First-principles data

W(CH$_3$)_ad on the Si-terminated (112) facet of tetragonal WSi$_2$ in the presence of 14.5 preadsorbed silicon atoms per nm², 1.24 nm² cell / optB88-vdW//rev-vdW-DF2 (remark: the same calculation in rev-vdW-DF2 missed its lab check on clean surfaces; the surface itself rearranges; the search may have missed a lower arrangement of the layer) / formation energy with W(s), CH$_4$(g) and H$_2$(g) as reference states 0.96 eV / change in adsorption energy relative to the clean surface (positive = weaker binding) 0.01 eV
interstitial H near the interface of Hf0.5Zr0.5O2/SiO2 on Si(001), 1.3 Å into the amorphous SiO2 from interface 1, the upper (001) face of Si against SiO2, bonded to 1 Si at charge +1, bonded to 1 Si at charge -1, Fermi level at the VBM of Si, against H2 molecules / r2SCAN meta-GGA (remark: one site in one model; its rebonding leaves an atom further out short of a bond; not checked against measurements) / E^f (q = 0) 1.05 eV
Al(N(CH3)2) adsorbed on Al/Rh-terminated RhAl(110) precovered with 4.0 Cl per nm², 1.01 nm² cell / rev-vdW-DF2 (remark: this method missed its lab check on clean surfaces) / E$_{form}$ using solid Al and CH$_4$, NH$_3$ and H$_2$ gases as references -0.02 eV / change in adsorption energy relative to the clean surface (positive = weaker binding) 0.03 eV
atomic O on PF$_3$-precovered Rh(111) (3.0 PF$_3$/nm²), 1.01 nm² cell / RPBE//rev-vdW-DF2 (remark: the same calculation in rev-vdW-DF2 missed its lab check on clean surfaces) / formation energy w.r.t. H$_2$O(g) + H$_2$(g) 0.70 eV / change in adsorption energy relative to the clean surface (positive = weaker binding) 0.09 eV